First-principles data

When Ti6NbAl5 in Cmmm (+1.6% biaxial strain in the (010) plane) is calculated with r²SCAN, the cell parameter a is 4.594 Å, the lattice parameter b is 13.49 Å, the c is 6.444 Å, the D_calc is 4.282 g cm⁻³, the mean nearest-neighbor separation is 2.722 Å and the min. Ti–1NN distance is 2.682 Å.

When NbTiPt2S8 in C2/m is calculated with r2SCAN+rVV10, the D_calc is 5.619 g cm⁻³, the mean nearest-neighbor separation is 2.415 Å, the cell parameter a is 23.09 Å, the lattice parameter b is 3.471 Å, the c is 6.015 Å and the lattice parameter β (conventional cell) is 105.1 deg.

We ran EAM (force field) on Ag5Al4 in P-1 (uniaxial strain ∥ [001]: -1.5%) and found that its strain energy is 1.183 meV per atom and its stress along the uniaxial loading direction (positive for tension) is -1.528 GPa.

We ran PBE0 on Pb2Zn2SeTe3 in P3m1 and found that its calculated band-gap energy is 1.81 eV.

We ran WC on cubic double perovskite strontium aluminum tantalate and found that its formation energy per atom is -3.16 eV/atom.

We ran HSE03 on Ti4IrNi3 in R-3m and found that its calculated band-gap energy is 0.00 eV.

We ran HISS+SOC on Nb2AlSn3 in Fdd2 and found that its calculated band-gap energy is 0.00 eV.

We ran GGA-PBEsol on SrPd5Ga2 in Immm (-1.2% biaxial strain in the (100) plane) and found that its average volume per atom is 17.3 Å³/atom.

We ran LDA on Zr2VMnGe2 in P-4m2 and found that its formation energy per atom is -0.66 eV/atom.

When In3B2PAs4 in Imm2 is calculated with HSE (remark: doubtful: it includes the strain energy of another functional's geometry), the formation energy per atom is 0.06 eV/atom.

We ran GGA-PBEsol on Mn2FeCo4Ni5 in Pmm2 ((001) biaxial strain, ε = +1.5%) and found that its total magnetic moment per atom is 1.28 μB per atom.

When Y3Co4As4 in Immm is calculated with PET-OMat-S (machine-learned potential), the isotropic shear modulus μ (Hill approximation) is 50.34 GPa, the Young's modulus (Voigt–Reuss–Hill average) is 131.2 GPa, the Poisson's ratio νH in the Hill approximation is 0.303, the longitudinal sound speed in the polycrystalline material is 5.011 km/s, the transverse sound velocity vt of the polycrystalline aggregate is 2.664 km/s and the Debye temperature derived from elastic moduli is 344.2 K.

We ran HSE on Nb4Mn2Ir4NiPtAl4 in I-42m and found that its near-Fermi-level density of states (DOS, window half-width ≈ 0.4 eV) is 0.423 states/eV per atom.

When InBAsSb in P4/mmm is calculated with HSE, the formation energy per atom is 0.83 eV/atom.

We ran GGA-PBEsol on In2GaBP4 in Amm2 and found that its E − E(Pmm2 ordering) is -18.94 meV per atom.

When Ba2SrHf3O9 in P4/mmm is calculated with HSE06@PBE, the calculated minimum direct energy gap is 5.654 eV.

We ran TM on Mn7Si in Fm-3m (remark: doubtful) and found that its total magnetic moment per atom is 1.79 μB per atom.

When InGa3AsBi3 in Amm2 (on the lattice of InGa3AsSb3) is calculated with r²SCAN, the isotropic shear modulus μ (Hill approximation) is 24.01 GPa, the Young's modulus (Voigt–Reuss–Hill average) is 64.13 GPa, the Poisson's ratio νH in the Hill approximation is 0.335, the longitudinal sound speed in the polycrystalline material is 3.619 km/s, the transverse sound velocity vt of the polycrystalline aggregate is 1.801 km/s and the Debye temperature derived from elastic moduli is 196.4 K.

When Rh4Sb4SeS3 in R3 is calculated with HSE, the calculated band-gap energy is 1.44 eV.

When NaTaI6 in C2/m is calculated with r2SCANh, the calculated band-gap energy is 1.80 eV.

When In4SeS2 in R-3m (in the Bi4SeS2 lattice) is calculated with HSE, the calculated band-gap energy is 0.00 eV.

We ran EAM (force field) on Co4NiCu3 in R-3m ((10-10) biaxial strain, ε = +0.5%) and found that its strain energy is 0.461 meV per atom and its average in-plane stress (tensile positive) is 1.296 GPa.

When FeAlO4 in P21/c (on the lattice of RuAlO4) is calculated with GGA-PBEsol, the calculated band-gap energy is 0.00 eV.

When C26H12Br4GaS14 in P2_1/m is calculated with r2SCAN+D3(BJ), the near-Fermi-level density of states (DOS, window half-width ≈ 0.4 eV) is 0.054 states/eV per atom.